First-principles data

1. wurtzite MgTe in P63mc, +1% uniaxial strain along [1-100]: LDA mean electron effective mass 0.16 electron masses
2. Ba3Ti2SnO9 in Cmmm: PBE+U (remark: doubtful) mean electron effective mass 1.50 electron masses
3. rutile GeO2 in P42/mnm, +1.6% uniaxial strain along [100]: GLLB-SC mean electron effective mass 0.26 electron masses
4. O6SnSr2Zr in Pmna, orthorhombic: GGA-PBE mean electron effective mass 0.39 electron masses
5. AuInS3 in Cc, monoclinic, +1.5% biaxial (001) strain at constant perpendicular cell length: AM05 mean electron effective mass 0.77 electron masses
6. In2Ga3P2As3 in Cm: GGA-PBE mean electron effective mass 0.04 electron masses
7. ordered Ba0.5Ca0.5TiO3 in Pm, monoclinic, external pressure of 4 GPa: GGA-PBEsol mean electron effective mass 0.60 electron masses
8. ZrGeO4 in P21/m: GGA-PBEsol (remark: doubtful) mean electron effective mass 1.11 electron masses
9. ordered Cd0.2Zn0.8S in P3m1, trigonal: r²SCAN mean electron effective mass 0.23 electron masses
10. Al3AsPSb in P3m1, trigonal: mBJ mean electron effective mass 0.38 electron masses
11. La2O6TiZn in R-3, rhombohedral, ε_biax = -3% in the (0001) plane: GGA-PBEsol (remark: doubtful) mean electron effective mass 1.78 electron masses
12. Sr10As5ClBr4 in R-3m: GGA-PBEsol (remark: doubtful) mean electron effective mass 0.41 electron masses
13. ordered In0.5Ga0.25Al0.25N in P3m1, trigonal, +1% biaxial (0001) strain at constant perpendicular cell length: LDA mean electron effective mass 0.09 electron masses
14. Mg3Zn2O5 in C2/m, +3% uniaxial strain along [001], other dimensions held: GGA-PBEsol mean electron effective mass 0.27 electron masses
15. Na4O3Sn in Cc, monoclinic, ε_biax = -2.4% in the (100) plane: r²SCAN mean electron effective mass 1.42 electron masses
16. ordered In0.5Ga0.5Se0.5Te0.5, two-dimensional structure, strained -1.2% along both in-plane axes: SCAN mean electron effective mass 0.16 electron masses
17. BiCdClS2 in Pnma, orthorhombic, -3% biaxial (100) strain at constant perpendicular cell length: GGA-PBEsol mean electron effective mass 0.46 electron masses
18. ordered AlP0.75As0.25 in Amm2, orthorhombic: r²SCAN mean electron effective mass 0.31 electron masses
19. O2SnZn in P4mm, tetragonal, external pressure of 2 GPa: r2SCAN+rVV10 mean electron effective mass 0.46 electron masses
20. Tl3BrI2 in P4/mmm: LDA mean electron effective mass 0.26 electron masses
21. Y3Si6N11 in P4bm, at 3 GPa: r²SCAN mean electron effective mass 1.93 electron masses
22. Ba3HfO9Ti2 in Pmm2, orthorhombic, uniaxially strained by +1.6% along [010], zero transverse strain: GGA-PBEsol mean electron effective mass 0.74 electron masses
23. KLaO6Zr2 in P4/mmm, tetragonal: GGA-PBEsol mean electron effective mass 0.57 electron masses
24. F2Ge in P212121, orthorhombic: GGA-PBEsol mean electron effective mass 0.95 electron masses
25. ordered MgGe0.5Si0.5N2 in Pc, monoclinic, +1.5% [100]/[010] shear strain: r²SCAN mean electron effective mass 0.31 electron masses
26. BiSb3Se3Te3, two-dimensional structure, strained +2.4% along both in-plane axes: GLLB-SC mean electron effective mass 0.12 electron masses
27. ScCuF4 in R-3m: GGA-PBE mean electron effective mass 0.62 electron masses
28. ordered W0.25Mo0.75S0.75Te1.25 in Pm, monoclinic, external pressure of 3 GPa: rev-vdW-DF2 mean electron effective mass 0.53 electron masses
29. ordered W0.5Mo0.5SeTe in P3m1, trigonal: PBE+D3(BJ) mean electron effective mass 0.46 electron masses
30. F9Sc2Y in Cmmm, orthorhombic: GGA-PBE (remark: doubtful) mean electron effective mass 2.46 electron masses
31. Mg2O8Pt3 in P63mc, hexagonal: LDA+U mean electron effective mass 1.34 electron masses
32. SnSiO4 in I-4: GGA-PBE mean electron effective mass 0.62 electron masses